Simulation summary

Crystal	Space group	Case	Theory	Remark	Result
Nb5Ga	P2/m	-	PBEsol	doubtful: it relaxed to a cell whose proportions differ from the given one's by over 8%; without LO-TO splitting	highest zone-center phonon frequency 242 cm⁻¹
thallium silver selenide (TlAgSe)	P4/nmm	-	r²SCANh	-	calculated band gap 1.1 eV
B5P3Sb2	R3m	+1% (0001) biaxial strain	HSE06	-	volume 14 Å³ per atom
ordered In0.5Ga0.5P0.75Sb0.25	Cmm2	-	PET-OMAD-S (machine-learned potential)	-	bulk modulus 62 GPa
tungsten digermanide (WGe2)	Fddd	-	LDA	-	density of states within about 0.2 eV of the Fermi level 0.462 states/eV per atom
HfSnS2Te2	P3m1	+3% uniaxial strain along [11-20], other dimensions held	MS-B86bl	-	density of states within about 0.2 eV of the Fermi level 0.181 states/eV per atom
AlBGaInP4	Pm	-3.6% axial strain along [001] at fixed cross-section	MACE-MPA-0 (machine-learned potential)	without LO-TO splitting	highest zone-center phonon frequency 537 cm⁻¹
Br4I2Rb2Te	C2/m	-	HSE06	doubtful: it includes the strain energy of another functional's geometry	formation energy -1.1 eV per atom
Cu2SeSnTe3Zn	Cm	+2% (001) biaxial strain	r²SCAN-L	-	density of states within about 0.2 eV of the Fermi level 0.071 states/eV per atom
L12-ordered CoNi3	-	-	HSE06	without LO-TO splitting	highest zone-center phonon frequency 296 cm⁻¹
C5Nb4SiW2	P3m1	-	OFR2	doubtful: it includes the strain energy of another functional's geometry	formation energy -0.3 eV per atom
Ti2Ni	I4/mmm	+2.4% biaxial strain in the (001) plane	HISS	-	calculated band gap 0.0 eV
potassium lithium palladium chloride (KLiPdCl6)	P312	-	r²SCAN+D3(BJ)	-	formation energy -1.3 eV per atom
copper germanide (Cu3Ge)	Pm-3m	-	optB88-vdW	without LO-TO splitting	highest zone-center phonon frequency 201 cm⁻¹
sodium silver titanium sulfide (NaAg3TiS4)	P-43m	-	MACE-MPA-0 (machine-learned potential)	without LO-TO splitting	highest zone-center phonon frequency 332 cm⁻¹
TiTaC	I41md	-	SevenNet-l3i5 (machine-learned potential)	-	bulk modulus 166 GPa